Computed values

r2SCAN ΔSCF gives an O atom (neighbours In at 2.07 Å (which has 6 O), In at 2.10 Å (5 O), In at 2.12 Å (5 O); 2.43 Å from the defect) at an O vacancy (charge +2; the missing O was bonded to 2 In, 1 Ga and 1 Zn; nearest metals Zn at 2.2 Å, In at 2.5 Å, In at 2.6 Å, Ga at 3.0 Å and Ga at 3.3 Å) in low-density amorphous structure of InGaZnO₄ at 5.53 grams per cubic centimetre (remark: not checked against measurements; a learned potential made the glass; includes a lasting rearrangement of the glass; without the cell's charged background, about 0.2 eV higher per unit of positive charge) an EB(O 1s) − ⟨EB(O 1s, defect-free film)⟩ of -0.92 eV.

DD-r2SCAN predicts that a copper interstitial in alpha-quartz SiO₂ (total magnetization (μB): 1 for q = +2, 0 for q = +1, metastable minimum for q = +1) has an offset ΔQ of the potential energy curve minima for charge states +2 and +1 of 8.48 amu^½ Å and a largest shift in atomic position between the relaxed +2 and +1 charge states of 0.92 Å.